{"compound": "SrCrF6", "space_group": "C2/m", "method": "r²SCAN+U", "density [g/cm3]": 4.21, "energy above the convex hull of competing phases [meV atom⁻¹]": -62}
{"compound": "CaPtH6", "space_group": "P63mc", "method": "r2SCAN meta-GGA", "density [g/cm3]": 4.45, "energy above the convex hull of competing phases [meV atom⁻¹]": -26, "E_coh per atom [eV per atom]": 3.19}
{"compound": "Rb2AgFeCl6", "space_group": "I4/m", "method": "r²SCAN+U+rVV10", "density [g/cm3]": 3.56, "energy above the convex hull of competing phases [meV atom⁻¹]": -21}
{"compound": "RhSbTeO6", "space_group": "P21", "method": "r²SCAN+rVV10", "density [g/cm3]": 6.89, "energy above the convex hull of competing phases [meV atom⁻¹]": 32, "E_coh per atom [eV per atom]": 4.39}
{"compound": "Eu2Y2Se5", "space_group": "C2/m", "method": "r2SCAN meta-GGA", "density [g/cm3]": 5.44, "energy above the convex hull of competing phases [meV atom⁻¹]": 8, "E_coh per atom [eV per atom]": 5.07, "N(E_F) [per eV per atom]": 0.14}
{"compound": "indium antimonide", "space_group": "P-3m1", "method": "r²SCAN+rVV10", "density [g/cm3]": 5.93, "energy above the convex hull of competing phases [meV atom⁻¹]": 174, "E_coh per atom [eV per atom]": 2.75, "N(E_F) [per eV per atom]": 0.07, "observed": "InSb (zincblende, F-43m): density 5780 kg/m³ (298 K), cohesive energy 2.8 eV per atom"}
{"compound": "BiScTe3", "space_group": "C2/m", "method": "r²SCAN+rVV10", "density [g/cm3]": 6.47, "energy above the convex hull of competing phases [meV atom⁻¹]": 31, "E_coh per atom [eV per atom]": 3.68}
{"compound": "Li8TiP4", "space_group": "P42mc", "method": "r2SCAN meta-GGA", "density [g/cm3]": 1.84, "energy above the convex hull of competing phases [meV atom⁻¹]": -28, "E_coh per atom [eV per atom]": 3.26}
{"compound": "ScAlNb2Te6", "space_group": "P-3m1", "method": "r²SCAN+rVV10", "density [g/cm3]": 6.59, "energy above the convex hull of competing phases [meV atom⁻¹]": 194, "E_coh per atom [eV per atom]": 4.24, "N(E_F) [per eV per atom]": 0.37}
{"compound": "Cs2BaI4", "space_group": "I-42d", "method": "r2SCAN meta-GGA", "density [g/cm3]": 4.43, "energy above the convex hull of competing phases [meV atom⁻¹]": 24, "E_coh per atom [eV per atom]": 3.11, "observed": "Cs2BaI4 (phase not stated): density 4.5 g/cm³ (Eu-doped)"}
{"compound": "SrTiC", "space_group": "P21/m", "method": "r2SCAN meta-GGA", "density [g/cm3]": 3.23, "E_coh per atom [eV per atom]": 5.27, "N(E_F) [per eV per atom]": 0.36}
{"compound": "Ta5N3", "space_group": "Cmc21", "method": "r2SCAN meta-GGA", "density [g/cm3]": 15.36, "energy above the convex hull of competing phases [meV atom⁻¹]": 39, "E_coh per atom [eV per atom]": 7.85, "N(E_F) [per eV per atom]": 0.32}
{"compound": "Ag2Be2SnS5", "space_group": "P-3m1", "method": "r²SCAN+rVV10", "density [g/cm3]": 4.57, "energy above the convex hull of competing phases [meV atom⁻¹]": 165, "E_coh per atom [eV per atom]": 3.83, "N(E_F) [per eV per atom]": 0.31}
{"compound": "In2Sn2O5", "space_group": "P-3m1", "method": "r²SCAN+rVV10", "density [g/cm3]": 7.02, "energy above the convex hull of competing phases [meV atom⁻¹]": 291, "E_coh per atom [eV per atom]": 4.36, "N(E_F) [per eV per atom]": 0.07}
{"compound": "MgSnP2", "space_group": "Pna21", "method": "r2SCAN meta-GGA", "density [g/cm3]": 3.40, "energy above the convex hull of competing phases [meV atom⁻¹]": -7, "E_coh per atom [eV per atom]": 3.34}
{"compound": "LiNb2VRh4Sb3Te", "space_group": "P-42m", "method": "r2SCAN meta-GGA", "density [g/cm3]": 8.22, "energy above the convex hull of competing phases [meV atom⁻¹]": 62, "E_coh per atom [eV per atom]": 4.84, "N(E_F) [per eV per atom]": 0.14}
{"compound": "ZnTiN2", "space_group": "P21/c", "system": "no spin", "method": "r2SCAN meta-GGA", "density [g/cm3]": 5.15, "E_coh per atom [eV per atom]": 4.98}
{"compound": "PbSnPo2", "space_group": "R-3m", "method": "r²SCAN+rVV10", "density [g/cm3]": 8.81, "energy above the convex hull of competing phases [meV atom⁻¹]": 7, "E_coh per atom [eV per atom]": 3.10}
{"compound": "Sr2InAlO5", "space_group": "P-1", "method": "r2SCAN meta-GGA", "density [g/cm3]": 5.21, "energy above the convex hull of competing phases [meV atom⁻¹]": 7, "E_coh per atom [eV per atom]": 5.47}
{"compound": "LaNiSb", "space_group": "F-43m", "method": "r2SCAN meta-GGA", "density [g/cm3]": 7.37, "energy above the convex hull of competing phases [meV atom⁻¹]": 88, "E_coh per atom [eV per atom]": 4.64}
{"compound": "ScHf2N", "space_group": "P21/m", "method": "r2SCAN meta-GGA", "density [g/cm3]": 9.92, "energy above the convex hull of competing phases [meV atom⁻¹]": 52, "E_coh per atom [eV per atom]": 6.43, "N(E_F) [per eV per atom]": 0.56}
{"compound": "HoMnPS", "space_group": "P21/c", "method": "r²SCAN+rVV10", "density [g/cm3]": 6.09, "energy above the convex hull of competing phases [meV atom⁻¹]": 122}
{"compound": "PdB", "space_group": "P21/m", "method": "r2SCAN meta-GGA", "density [g/cm3]": 8.79, "energy above the convex hull of competing phases [meV atom⁻¹]": 62, "E_coh per atom [eV per atom]": 5.29, "N(E_F) [per eV per atom]": 0.16}
{"compound": "Ni2Pd7Te", "space_group": "C2/m", "method": "r2SCAN meta-GGA", "density [g/cm3]": 10.99, "energy above the convex hull of competing phases [meV atom⁻¹]": 79, "E_coh per atom [eV per atom]": 4.08, "N(E_F) [per eV per atom]": 0.64}